DFT results

MgLa2VO6 (11-20) in R-3, 11.1 Å thin film; HSE06; electron affinity χ 2.94 eV
ordered CuGa0.75Al0.25O2 in P-3m1; MACE-MPA-0 (machine-learned potential); K0 143 GPa
In3Al4As4Sb3 in P1, neutral vacant As site (Va_As) (site 3 of 4), relative to the pure elements, supercell of 42 atoms; PBEsol (remark: doubtful); E_f 2.41 eV
LiTlCl4 in C2/m, sheet, 2 layers; r2SCAN+D3(BJ); ionization potential (IP) 8.42 eV
CsSnSb in P63mc; PET-OMat-S (machine-learned potential); modulus of rigidity (Hill average) 8.99 GPa; Hill-averaged Young's modulus 23.41 GPa; elastic stiffness coefficient c11 30.37 GPa; elastic stiffness coefficient c12 18.22 GPa; elastic stiffness coefficient c13 12.48 GPa; elastic stiffness coefficient c33 30.15 GPa
ordered Ba0.8Ca0.2F2 (1 0 1) in I4/m, 10.2 Å thin film; HISS+SOC; ionization potential (IP) 9.22 eV
RbKNaSb (1 1 0) in F-43m, 11.5 Å thin film; HISS; ionization potential (IP) 2.83 eV
Zr2MoSi6 in C222, neutral vacant Zr site (Va_Zr), supercell of 36 atoms; LDA; density of states within about 0.4 eV of the Fermi energy 0.350 states/eV per atom